DFT results

compound, system, method, remark, "log₁₀ of uptake rate on TiN(100) over SiO2 (lower limit, 150 °C)", "log₁₀ of uptake rate on TiN(100) over SiO2 (lower limit, 250 °C)", "log₁₀ of uptake rate on TiN(100) over SiO2 (lower limit, 350 °C)", upper limit of log10 of the uptake rate on TiN(100) over that on SiO2 at 150 °C, upper limit of log10 of the uptake rate on TiN(100) over that on SiO2 at 250 °C, upper limit of log10 of the uptake rate on TiN(100) over that on SiO2 at 350 °C
bare TiN(100) surface versus an amorphous SiO2 surface with 4.1 OH per nm², "initial uptake of (1-ethyl-1,4-cyclohexadiene)(ethylbenzene)ruthenium after the inhibitor butylphosphonic acid (100 Pa; a layer with a one-molecule gap in each cell wherever it stays), under 10 Pa of precursor", transition-state theory on rev-vdW-DF2//r2SCAN+rVV10 (no better than guessing on published processes), "this method missed its lab check on sticking probabilities; first steps on ideal surfaces, not a film's selectivity; one patch of a glass that a learned potential made; the limits are for a further step that takes 1 s or no time; the reference surface relaxed to a lower form; the slab has a lower form; this approach missed its lab check on selectivity; uptake on SiO2 is rough; uptake on TiN(100) may be too low", -49.7, -39.9, -33.2, -42.5, -34.7, -29.1